Computed values

| Crystal | Symmetry | Theory | Result |
|---|---|---|---|
| LiKSe | P4/nmm | r²SCAN | hydrostatic pressure coefficient of the energy gap 160 meV/GPa; calculated derivative of the band gap with respect to ln V -4.24 eV; calculated volume deformation potential of the minimum direct band gap -4.42 eV; hydrostatic bulk modulus 26.4 GPa |
| ZrAgTeO6 | C2/c | r²SCAN | hydrostatic pressure coefficient of the energy gap 7.0 meV/GPa; calculated derivative of the band gap with respect to ln V -0.42 eV; calculated volume deformation potential of the minimum direct band gap -0.84 eV; slope of ln(magnetic moment) vs. ln(volume) 0.01; hydrostatic bulk modulus 60.0 GPa |
| Hg2CdO6Se | P-1 | r²SCAN | hydrostatic pressure coefficient of the energy gap -14.4 meV/GPa; calculated derivative of the band gap with respect to ln V 0.81 eV; calculated volume deformation potential of the minimum direct band gap 0.18 eV; hydrostatic bulk modulus 55.9 GPa |
| Ga3Ag3SiSe8 | P-4 | r2SCAN+rVV10 | hydrostatic pressure coefficient of the energy gap 54.3 meV/GPa; calculated derivative of the band gap with respect to ln V -2.75 eV; calculated volume deformation potential of the minimum direct band gap -3.12 eV; hydrostatic bulk modulus 50.5 GPa |